First-principles data

* GeS (germanium monosulfide) (#38), neutral Ge vacancy (VGe) (4-fold site), Ge-rich limit, 24-atom supercell: PET-OMAD-S (machine-learned potential) (remark: doubtful: it includes the strain energy of another functional's geometry) formation energy E$_{f}$ 1.43 eV